{"compound": "fluorite-type AuGa2", "method": "RPBE", "remark": "not checked against measurements", "SF, summed over both spins [Å⁻²]": 29.2, "Fermi velocity averaged over the Fermi surface [×10⁵ m/s]": 11.6, "Fermi-level DOS per atom [states/(eV atom)]": 0.335}
{"compound": "Ta3AlC2 MAX phase", "method": "TASK", "remark": "not checked against measurements", "SF, summed over both spins [Å⁻²]": 3.77, "Fermi velocity averaged over the Fermi surface [×10⁵ m/s]": 5.17, "Fermi-level DOS per atom [states/(eV atom)]": 0.0614}
{"compound": "CsCl-type RuAl", "method": "PBEsol", "remark": "not checked against measurements", "SF, summed over both spins [Å⁻²]": 55.2, "Fermi velocity averaged over the Fermi surface [×10⁵ m/s]": 7.02, "Fermi-level DOS per atom [states/(eV atom)]": 0.793}
{"compound": "half-Heusler MgAuSn", "method": "TASK", "remark": "not checked against measurements", "SF, summed over both spins [Å⁻²]": 25.5, "Fermi velocity averaged over the Fermi surface [×10⁵ m/s]": 11.9, "Fermi-level DOS per atom [states/(eV atom)]": 0.314}
{"compound": "Ca", "space_group": "Im-3m", "method": "r²SCAN with spin–orbit coupling", "remark": "not checked against measurements; the lattice has imaginary phonons at 295 K in one or more functionals", "SF, summed over both spins [Å⁻²]": 27.8, "Fermi velocity averaged over the Fermi surface [×10⁵ m/s]": 5.26, "Fermi-level DOS per atom [states/(eV atom)]": 1.54}
{"compound": "cubic Laves phase CuBe2", "method": "TASK", "remark": "not checked against measurements", "SF, summed over both spins [Å⁻²]": 23.2, "Fermi velocity averaged over the Fermi surface [×10⁵ m/s]": 10.3, "Fermi-level DOS per atom [states/(eV atom)]": 0.128}
{"compound": "rock-salt SnP", "space_group": "Fm-3m", "method": "TASK", "remark": "not checked against measurements", "SF, summed over both spins [Å⁻²]": 32.8, "Fermi velocity averaged over the Fermi surface [×10⁵ m/s]": 15.1, "Fermi-level DOS per atom [states/(eV atom)]": 0.289}
{"compound": "D019 Ni3Sn", "method": "r²SCAN with spin–orbit coupling", "remark": "not checked against measurements", "SF, summed over both spins [Å⁻²]": 23.6, "Fermi velocity averaged over the Fermi surface [×10⁵ m/s]": 4.18, "Fermi-level DOS per atom [states/(eV atom)]": 0.526}